DFT results

| compound | symmetry | method | transverse speed of sound in a polycrystal [km/s] | elastic Debye temperature [K] |
|---|---|---|---|---|
| monoclinic intermetallic Ag8In2Ga | C2/m | MACE-MPA-0 (machine-learned potential) | 1.378 | 174.9 |
| orthorhombic TaYN2O | Pmc21 | PBEsol | 2.918 | 416.1 |
| monoclinic strontium calcium zinc oxide SrCa3Zn4O8 | Pm | rigid-ion Morse (force field) | 3.159 | 449.9 |
| triclinic K2Sb2STe2Se | P1 | PET-OMat-S (machine-learned potential) | 1.223 | 120.4 |
| Ca6Ir6AlGa2 | Immm | PET-OMat-S (machine-learned potential) | 2.151 | 260.4 |
| rhombohedral tantalum niobium selenide Ta2NbSe3 | R32 | PBEsol | 2.692 | 346.7 |
| orthorhombic Pd2SrAs3P | Imm2 | PBEsol | 1.736 | 209.6 |
| Sc2ZrCo3 | P4/mmm | r2SCAN | 3.294 | 433.1 |
| tetragonal hafnium titanium molybdenum nitride Hf3TiMo4N4 | I4mm | MACE-MPA-0 (machine-learned potential) | 3.272 | 464.8 |
| cubic Co4V4Si3Ge | P-43m | PBEsol | 4.126 | 582.0 |
| monoclinic intermetallic Co8PdPtNi4 | Pm | PET-OMat-S (machine-learned potential) | 3.068 | 448.0 |
| Cu3Pt2Ag4 | Fmm2 | EAM (force field) | 1.874 | 255.9 |